Computed values

We ran r²SCAN on ZrWC2 (R-3m) and found that its density is 10.81 g/cm3, its signed distance to the hull of all other phases (positive above) is 115 meV per atom, its E_coh is 7.70 eV atom⁻¹ and its N(E_F) is 0.27 per eV per atom.
In the lab, Fe2O3 (R-3c) shows a density of 5.25 g/cm³ (288 to 293 K). We ran r2SCAN+U on rhombohedral Fe₂O₃ (R3̄, No. 148) and found that its density is 4.98 g/cm3 and its signed distance to the hull of all other phases (positive above) is 85 meV per atom.
We ran r²SCAN on trigonal W₃Nb₆Sr₃NaTe₃O₃₆ (P3̄m1, No. 164) and found that its density is 5.43 g/cm3, its signed distance to the hull of all other phases (positive above) is 121 meV per atom, its E_coh is 5.76 eV atom⁻¹ and its N(E_F) is 0.03 per eV per atom.
We ran r²SCAN on orthorhombic SnCo₂BaN₂ (Cmmm, No. 65) and found that its mean atomic volume is 20.1 A^3/atom.
When monoclinic Cd₂Se₂O₇ (Cm, No. 8) is calculated with r2SCANh, the mean atomic volume is 15.8 A^3/atom.
We ran AFQMC on cohesion (with the RPA's size correction) on monoclinic AlIn₂AsSe₃ (Cm, No. 8) and found that its AFQMC cohesive energy is 3.48 eV atom⁻¹ and its fraction of the cohesive energy due to electron correlation is 43 %.
When rhombohedral VTiMg₂N₄ (R3̄m, No. 166) is calculated with r²SCAN (remark: the magnetic order is undecided), the net magnetic moment μ is 0.00 μB per atom.
We ran r²SCAN on tetragonal CuFe₂Hf₅ (P4/mmm, No. 123) and found that its mean atomic volume is 17.6 A^3/atom.